Computed values

1. monoclinic ordered Zr0.25Ti0.75Si in Pm, +0.5% equibiaxial strain in (001): LDA electronic density of states near the Fermi level (within about 0.2 eV) 0.297 states/eV per atom, strain-induced change in total energy 0.478 meV atom⁻¹, direction-averaged in-plane stress σ_ip (positive for tension) 1.471 GPa
2. tetragonal BaCaTi2O6 in P4/mmm, +0.8% uniaxial strain parallel to [110]: PBE (remark: doubtful) hole conductivity effective mass (directional harmonic mean) 1.231 m₀
3. monoclinic Sn3GeSi2N8 in Pm: PBE shortest N nearest-neighbour distance 1.733 angstrom, distance from N to its farthest first-shell neighbor 2.086 angstrom
4. rhombohedral LiSbTe2 in R-3m, -1% equibiaxial strain in (0001): PET-OMAD-S (machine-learned potential) cell volume per atom 27 Å³/atom
5. Pb3Zn2S4Se in R3m: PBE calculated E_gap 1.0 eV
6. fluorite-type Al2Cu in Fm-3m, -3% equibiaxial strain in (001): PBE electronic density of states near the Fermi level (within about 0.2 eV) 0.283 states/eV per atom, average band velocity magnitude at E_F 10.97 10⁵ m/s, strain-induced change in total energy 16.33 meV atom⁻¹, direction-averaged in-plane stress σ_ip (positive for tension) -5.353 GPa
7. wurtzite AlAs: r2SCAN+D4 calculated minimum direct band gap 2.326 eV [expt.: AlAs (zincblende, F-43m): smallest direct gap = 3.02 eV (300 K)]
8. monoclinic TaVO5 in C2/m: PBE E_form -2.5 eV per atom
9. hexagonal ReFeAs in P-62m, pressure: 10 GPa: r²SCAN magnetization M 0.3 μ_B/atom
10. tetragonal SnGe2Se3 in I4/mmm: LDA cell volume per atom 23 Å³/atom
11. rhombohedral ordered InP0.25As0.75 in R3m: PBEsol min. optical phonon freq. at Γ (imag. as negative) 35.06 cm^-1
12. Sn3Si7C2 in P3m1, at 4 GPa: PBEsol cell parameter a 3.841 angstrom, c 18.71 angstrom, mass per unit volume 4.005 g/cm³, average nearest-neighbor distance ⟨d_NN⟩ 2.224 angstrom, shortest Sn nearest-neighbour distance 2.106 angstrom, distance from Sn to its farthest first-shell neighbor 2.545 angstrom